Computed values

compound & space group & case & method & density of states within about 0.4 eV of the Fermi level [states/eV per atom] \\
\hline
TiIr2Cu & P4/mmm & Ni substituting for Cu, 1 in 8 & PBEsol & 0.720 \\